[DFT-r2SCAN] PdAl2 in Fm-3m, (311) surface, 5.3 Å film: DOS near EF (about ±0.2 eV) = 0.629 states/eV per atom
[MS2] BiSnCu2 in P-6m2, no. 187, (11-20) facet, 8.5 Å film (remark: doubtful): DOS near EF (about ±0.2 eV) = 0.353 states/eV per atom
[DFT-r2SCAN] CuCo in P-6m2, no. 187, (11-20) facet, 7.4 Å film: DOS near EF (about ±0.2 eV) = 0.509 states/eV per atom, electron spin polarization in an energy window around EF = -45.49 %, largest local spin magnetic moment μ_spin = 2.038 μ_B
[DFT-PBEsol] corundum-type Ti2O3, (0001) facet, 4.6 Å film: DOS near EF (about ±0.2 eV) = 0.623 states/eV per atom